With RPBE//r2SCAN+rVV10, we obtain for the reaction C6H13S* + H2 → HexSH + H* at a full inhibitor layer of hexanethiol (bound by HexSH → C6H13S* + ½ H2; 6.1 per nm²) on Cu(111) (clean surface) (1.48 nm² cell) (remark: r2SCAN+rVV10 missed its lab check on layers' densities and losses) a reaction energy (from the separated reactants to the adsorbed products) of 0.86 eV, a reaction energy (from the separated reactants to the separated products) of -1.00 eV and a desorption energy of the gaseous product of -1.86 eV.

With optB88-vdW//rev-vdW-DF2, we obtain for the reaction cod* → cyclo[CH2CH2CHCHCH2CHCHCH]* + H* on Rh(211) (cod: 1,5-cyclooctadiene) (remark: not checked against measurements) a reaction energy (each species adsorbed separately) of -0.35 eV.

With r2SCAN on r2SCAN+rVV10 geometries, we obtain for the reaction B-N + HF → B-F + H-N of one molecule with one B-N bond in amorphous SiBCN containing 8 atomic percent hydrogen (modeled as Si$_{28}$B$_{24}$N$_{54}$C$_8$H$_{10}$) (at one 1.45 Å bond picked for a low transition state and for a low product, with the attacked B bonded to 3 N, and the leaving N to 1 H and 2 B at angles of 104° and 118° to the bond) (remark: the same calculation in r2SCAN+rVV10 missed its lab check on reaction energies; the glass is a bond-switching model; this glass's gap and easiest reactions may be those of defects; the attacked bond doesn't fully break) a reaction energy (from the free gas and the empty glass, negative if favourable) of -2.56 eV.

With HSE06-D3(BJ)//r2SCAN+rVV10, we obtain for the reaction PH2C(CH3)3(g) → PH2* + C(CH3)3* (dissociative adsorption) at two bonded surface atoms (bare Si and bare Si) on H-terminated Si(110) except at the reaction site (1.25 nm² cell) (remark: not checked against measurements) a reaction energy (from the separated reactants to the product) of -2.24 eV.

With rev-vdW-DF2, we obtain for the reaction Zr(Cp)* + H* → Zr* + CpH* on Si-terminated ZrSi2(021) (axes c < a < b) (remark: this method puts whole depositions too far uphill) a reaction energy (each species adsorbed separately) of 1.91 eV.

Calculations on the reaction Ir(cyclo[CH2CH2CHCHCH2CHCHCH])(EtCp)* → Ir(EtCp)* + cyclo[CH2CH2CHCHCH2CHCHCH]* on Al/Ir-terminated IrAl(110) with RPBE//rev-vdW-DF2 (remark: this method puts whole depositions too far uphill) yield a reaction energy (each species adsorbed separately) of -0.82 eV.

Calculations on the reaction AlH$_2$* + NiCl$_2$* → AlH$_2$Cl* + NiCl* on the Al/Ni-terminated NiAl(110) surface with rev-vdW-DF2 (remark: this method puts whole depositions too far uphill) yield a reaction energy (each species adsorbed separately) of -0.34 eV.

With optB88-vdW//rev-vdW-DF2, we obtain for the reaction Ti(CH3)* + H* → Ti* + CH4* on Al-terminated γ-TiAl(110) (remark: this method puts whole depositions too far uphill) a reaction energy (each species adsorbed separately) of 0.54 eV.

With r2SCAN+rVV10, we obtain for the reaction O-H* + O-AlMe2* → (O)2AlMe* + CH4 (later ligand exchange; following O-H* + AlMe3 → O-AlMe2* + CH4; the grafted Al is bonded to one O and one OH of the surface) on hydroxylated α-Al2O3(0001), with 15.3 bridging OH per nm² (1.37 nm² cell) (remark: not checked against measurements) a reaction energy (to the separated products) of -1.01 eV, a reaction energy (to the adsorbed products, before desorption) of -1.19 eV and a desorption energy of the gaseous product of 0.18 eV.

Calculations on the bond-breaking step that turns adsorbed CHC into adsorbed C2 plus hydrogen adatom on Co/Si-terminated CoSi(100) with rev-vdW-DF2 (remark: not checked against measurements) yield a reaction energy (each species adsorbed separately) of 0.45 eV.

With HSE06-D3(BJ)//r2SCAN+rVV10, we obtain for the reaction BuPO3H2 → O2P(OH)Bu* + H* (by O-H scission, opening one of the surface's Si-O bonds; BuPO3H2 = butylphosphonic acid) on a-SiO$_2$ slab with 4.1 surface OH per nm² (1.45 nm² cell) (remark: not checked against measurements; one patch of a glass that a learned potential made; the slab has a lower form) a reaction energy (from the separated reactants to the adsorbed products, with the surface annealed) of -1.51 eV.

Calculations on the bond-breaking step CHC* → C2* + hydrogen adatom on ruthenium (0001) with a preadsorbed CN density of 3.9 nm⁻² (1.02 nm² cell) with RPBE//rev-vdW-DF2 (remark: not checked against measurements) yield a reaction energy (each species adsorbed separately) of 0.85 eV.